Calculated properties

Y2ScPtAu2In3 (Amm2) by r²SCAN => elastic constant C44 51.2 GPa, elastic constant C55 58.9 GPa, elastic constant C66 67.3 GPa